Task: estimate the HISS result for P_Si near the HfO2/Si(001) interface (in the silicon, 3.1 Å away from interface 1 with HfO2, top (001) face) (remark: one site in one model; shallow levels aren't counted).
Answer: q for all E_F within the Si band gap 1 e

Q: What does TASK give for near-interface P_Si–H complex in SiO2/Si(001) model 3 (0.3 Å from interface 1 on the Si side) (remark: one site in one model; shallow levels aren't counted; the passivant doesn't stay bonded at the defect)?
A: The q for all E_F within the Si band gap is 0.00 e.

Q: What does TASK give for a regular Hf atom (as a self-trapping site) near the interface of La-doped HfO2/SiO2 on Si(001) (0.7 Å deep in amorphous HfO2 from its first interface with SiO2, interface 2, site bonded to 5 O) (remark: one site in one model; shallow levels aren't counted)?
A: The q for all E_F within the Si band gap is 0.00 e.

Q: What does r²SCAN give for a Si dangling bond (backed by two N and one O) with Sb in place of the Si near the interface of Si4O5N2 on Si(001) (4.1 Å into the amorphous Si4O5N2 from interface 1) (remark: one site in one model; shallow levels aren't counted)?
A: The q for all E_F within the Si band gap is 0.00 e.